DFT results

With DFT (LDA), we obtain for polar orthorhombic (Pca21) Hf$_{0.5}$Zr$_{0.5}$O$_{2}$ with Pr on 12.5% of the cation sites and compensating vacancies on 3.12% of the O sites (fully relaxed, one Hf$_{14}$Zr$_{14}$Pr$_{4}$O$_{62}$ special quasirandom structure (SQS), single-domain, x_1 along the long axis and x_3 along P, with P referenced to fluorite) (remark: not checked against measurements) a stiffness matrix element C44 of 71 GPa, a stiffness matrix element C55 of 66 GPa and a stiffness matrix element C66 of 96 GPa. With DFT-PBEsol, we obtain for polar orthorhombic (Pca21) ZrO2 with Sc on 6.25% of the cation sites and W on 3.12% of the cation sites (stress-free, one quasi-random Zr29Sc2WO64 cell, single domain, axis 1 the long one and 3 along the polarization as counted from fluorite) (remark: not checked against measurements) a stiffness matrix element C44 of 80 GPa, a stiffness matrix element C55 of 80 GPa and a stiffness matrix element C66 of 116 GPa. Calculations on Sr,Nb-codoped polar orthorhombic HfO$_{2}$ (Pca2₁) with 3.12% Sr and 6.25% Nb on the cation sites (fully relaxed, one Hf$_{29}$Nb$_{2}$SrO$_{64}$ special quasirandom structure (SQS), single-domain, x_1 along the long axis and x_3 along P, with P referenced to fluorite) with DFT (r2SCAN) (remark: not checked against measurements) yield a stiffness matrix element C44 of 92 GPa, a stiffness matrix element C55 of 87 GPa and a stiffness matrix element C66 of 129 GPa.